Simulation summary

| Formula | Space group | Method | Width of hyperbolic range [eV] | Mean interband ε2 from 800 to 2500 nm |
|---|---|---|---|---|
| La3Pt2Ga3 | No. 63 | r²SCAN | 0.00 | 39 |
| Sc5Ni2RhIn2 | No. 127 | r²SCAN | 0.00 | 43 |
| LaPdAsO | No. 129 | r²SCAN | 1.30 | 4.6 |
| NbNi2B2 | No. 139 | r²SCAN | 0.00 | 33 |
| V2Rh9Cu | No. 123 | r²SCAN | 0.00 | 88 |
| La8CoNiRh2 | No. 65 | r²SCAN | 0.00 | 33 |
| Mg6PdIn5 | No. 65 | r²SCAN | 0.00 | 40 |
| Ag2GaSn | P21/m | r²SCAN | 0.00 | 53 |
| Ca5Au2Zn | No. 140 | r²SCAN | 0.00 | 37 |
| CaPd2Al2 | No. 139 | r²SCAN | 0.00 | 31 |
| LaAlSi | No. 119 | r²SCAN | 0.00 | 38 |
| Hf3NbZn12 | No. 123 | r²SCAN | 0.00 | 27 |
| RhPd | P3m1 | r²SCAN | 0.00 | 92 |
| Sc2PtZn | No. 123 | r²SCAN | 0.00 | 23 |
| La3SeS3 | R-3 | r2SCAN+rVV10 | 0.00 | 4.4 |
| Y3CoGe7 | No. 38 | r²SCAN | 0.00 | 43 |
| Ba2Au3Si | No. 25 | r²SCAN | 0.00 | 20 |
| TaPd5Pt2 | No. 55 | r²SCAN | 0.00 | 60 |
| HfZrNi2 | No. 38 | r²SCAN | 0.00 | 45 |
| TiNi9Sn2 | No. 123 | r²SCAN | 0.00 | 61 |
| La2Pd3GeSi4 | No. 115 | r²SCAN | 0.00 | 33 |
| Ta2RhPd | No. 139 | r²SCAN | 0.00 | 28 |
| Y2Cu2In | No. 127 | r²SCAN | 0.00 | 30 |
| Sc6RhIr5 | No. 65 | r²SCAN | 0.00 | 60 |